At the r²SCAN+rVV10 level, Ag2 Br3 Cl1 Cs6 [#12] shows an average Bader charge of Cs of 0.80 e, an average Bader charge of Ag of -0.71 e, an average Bader charge of Br of -0.84 e and an average Bader charge of Cl of -0.87 e.
At the r²SCAN+U level, MnPdTeO6 [P-31c] shows an energy separation to the next valence band of the same spin of 0.00 eV.
At the r2SCAN level, Br1 La1 O3 Ti1 [#12] shows a density of states effective mass for electrons of 12 m_e, an electron effective density of states (Nc) at 300 K of 1.1e+21 cm⁻³, an energy offset of the second conduction band from the first of 0.19 eV, a hole effective mass of 2.3 m_e, a hole density-of-states effective mass of 5.6 m_e and an effective density of states in the valence band at 300 K of 3.4e+20 cm⁻³.
According to HSE06, O6 Pr1 Rh1 Sr3 [#167] (remark: 4f levels left out) has a calculated minimum direct band gap of 3.85 eV.